Simulation summary

Task: estimate the r²SCAN with semicore states result for a Zn atom (bonded to 4 O at 1.98 to 2.03 Å) in amorphous indium zinc oxide with an atomic In:Zn ratio of 1:3 (defect-free, quenched sample 2) (remark: such values missed their lab check; a learned potential made the glass).
Answer: quadrupole coupling C_Q of ⁶⁷Zn 17.1 MHz

Q: What does HSE06 on r²SCAN geometries give for a Zn atom (bonded to 4 O; 3.76 Å from the defect) at an O vacancy (charge 0; the missing O was bonded to 1 In and 3 Zn; nearest metals Zn at 1.7 Å, Zn at 1.9 Å, In at 2.0 Å, Zn at 2.5 Å and Ga at 3.5 Å) in glassy InGaZnO4 (remark: such values missed their lab check; a learned potential made the glass; it may ionize in a larger cell)?
A: The quadrupole coupling C_Q of ⁶⁷Zn is 17.3 MHz.

Task: estimate the LAK on r²SCAN geometries result for a Zn atom (bonded to 4 O; 3.39 Å from the defect) at an O vacancy holding one H (charge +1; as H on metal; the missing O was bonded to 3 In; nearest metals In at 2.1 Å, In at 2.3 Å, In at 2.6 Å, In at 2.9 Å and In at 3.3 Å) in amorphous oxide with a metal composition of In:Ga:Zn = 5:1:6 (remark: such values missed their lab check; a learned potential made the glass).
Answer: quadrupole coupling C_Q of ⁶⁷Zn 25.4 MHz

Task: estimate the DFT (r2SCAN) result for a Zn atom (bonded to 4 O at 1.94 to 2.06 Å) in amorphous oxide with a metal composition of In:Ga:Zn = 1:3:2 (defect-free, quenched sample 1) (remark: such values missed their lab check; a learned potential made the glass).
Answer: quadrupole coupling C_Q of ⁶⁷Zn 18.9 MHz and field-gradient asymmetry η 0.44

Task: estimate the LAK on r²SCAN geometries result for a Zn atom (with a share of the trapped electrons; neighbours O at 1.94, 2.03 and 2.20 Å; nearest metal Ga at 2.57 Å; 1.75 Å from the defect) at an O vacancy (charge 0; the missing O was bonded to 2 Ga and 2 Zn; nearest metals Zn at 1.7 Å, Ga at 1.8 Å, Ga at 1.8 Å, Zn at 2.6 Å and Zn at 3.1 Å) in amorphous gallium zinc oxide with an atomic Ga:Zn ratio of 1:1 (remark: such values missed their lab check; a learned potential made the glass).
Answer: quadrupole coupling C_Q of ⁶⁷Zn 20.8 MHz and field-gradient asymmetry η 0.75

Task: estimate the LAK on r²SCAN geometries result for a Zn atom (bonded to 4 O; to 5 O without the defect; 3.54 Å from the defect) at an O vacancy (charge 0; the missing O was bonded to 2 In and 1 Ga; nearest metals In at 1.5 Å, In at 1.6 Å, Ga at 2.9 Å, Ga at 3.1 Å and In at 3.4 Å) in amorphous oxide with a metal composition of In:Ga:Zn = 3:1:2 (remark: such values missed their lab check; a learned potential made the glass; it may ionize in a larger cell; includes a lasting rearrangement of the glass).
Answer: quadrupole coupling C_Q of ⁶⁷Zn -23.4 MHz

Q: What does r²SCAN with semicore states give for a Zn atom (bonded to 4 O at 1.95 to 2.15 Å) in amorphous oxide with a metal composition of In:Ga:Zn = 1:1:2 (defect-free, quenched sample 3) (remark: such values missed their lab check; a learned potential made the glass)?
A: The quadrupole coupling C_Q of ⁶⁷Zn is 26.8 MHz.

Task: estimate the DFT (r2SCAN) result for a Zn atom (with a share of the trapped electrons; neighbours O at 1.99, 1.99 and 2.17 Å; nearest metal Ga at 2.51 Å; 1.54 Å from the defect) at an O vacancy (charge 0; the missing O was bonded to 1 Ga and 2 Zn; nearest metals Zn at 1.5 Å, Ga at 1.6 Å, Zn at 1.8 Å, Zn at 3.4 Å and In at 3.6 Å) in amorphous oxide with a metal composition of In:Ga:Zn = 1:1:4 (remark: such values missed their lab check; a learned potential made the glass; the sign means little, as η is near 1).
Answer: quadrupole coupling C_Q of ⁶⁷Zn 17.3 MHz and field-gradient asymmetry η 0.91

Q: What does DFT (r2SCAN) give for a Zn atom (bonded to 4 O and 1 H; to 4 O without the defect; 2.03 Å from the defect) at an O vacancy holding one H (charge +1; as H on metal; the missing O was bonded to 2 Ga and 1 Zn; nearest metals Ga at 1.8 Å, Zn at 2.1 Å, Ga at 2.3 Å, Zn at 2.9 Å and In at 3.2 Å) in amorphous oxide with a metal composition of In:Ga:Zn = 2:1:2 (remark: such values missed their lab check; a learned potential made the glass)?
A: The quadrupole coupling C_Q of ⁶⁷Zn is 39.9 MHz and the field-gradient asymmetry η is 0.06.

Task: estimate the LAK on r²SCAN geometries result for a Zn atom (neighbours O at 1.88, 1.88, 2.11 and 2.25 Å; nearest metal Ga at 2.99 Å; 2.56 Å from the defect) at an O vacancy (charge +2; the missing O was bonded to 1 Ga and 2 Zn; nearest metals Ga at 1.8 Å, Zn at 2.6 Å, Zn at 3.0 Å, Zn at 3.3 Å and Zn at 3.5 Å) in amorphous oxide with a metal composition of In:Ga:Zn = 1:3:6 (remark: such values missed their lab check; a learned potential made the glass; includes a lasting rearrangement of the glass).
Answer: quadrupole coupling C_Q of ⁶⁷Zn -32.7 MHz and field-gradient asymmetry η 0.87

Q: What does DFT (r2SCAN) give for a Zn atom (bonded to 3 O; to 4 O without the defect; 3.56 Å from the defect) at an O vacancy holding one H (charge -1; as H on metal; the missing O was bonded to 4 Zn; nearest metals Zn at 1.8 Å, Zn at 1.9 Å, Zn at 2.1 Å, Zn at 2.7 Å and Zn at 3.1 Å) in amorphous In-Zn oxide (In:Zn = 1:5) (remark: such values missed their lab check; a learned potential made the glass; it may ionize in a larger cell; metals trap two of the electrons, and in HSE06 such forms are almost never as stable as charge +1)?
A: The quadrupole coupling C_Q of ⁶⁷Zn is 43.5 MHz and the field-gradient asymmetry η is 0.13.

Q: What does HSE06 on r²SCAN geometries give for a Zn atom (bonded to 4 O at 1.89 to 2.10 Å) in amorphous oxide with a metal composition of In:Ga:Zn = 5:1:3 (defect-free, quenched sample 4) (remark: such values missed their lab check; a learned potential made the glass)?
A: The quadrupole coupling C_Q of ⁶⁷Zn is -27.7 MHz.

Task: estimate the DFT (r2SCAN) result for a Zn atom (bonded to 4 O; 2.89 Å from the defect) at interstitial H (charge +1; as a hydroxyl; nearest metals In at 2.5 Å, In at 2.7 Å, In at 2.7 Å, Zn at 2.8 Å and Zn at 2.9 Å) in amorphous indium zinc oxide with an atomic In:Zn ratio of 1:1 (remark: such values missed their lab check; a learned potential made the glass; includes a lasting rearrangement of the glass).
Answer: quadrupole coupling C_Q of ⁶⁷Zn -9.4 MHz and field-gradient asymmetry η 0.43